Compound; Space group; Theory; Remark; Formation energy [eV per atom]
monoclinic Ag6AsPS8; Pm, #6; LDA; doubtful: it includes the strain energy of another functional's geometry; -0.2
TiTaSi2; P2/m; r2SCAN; doubtful: it includes the strain energy of another functional's geometry; -0.1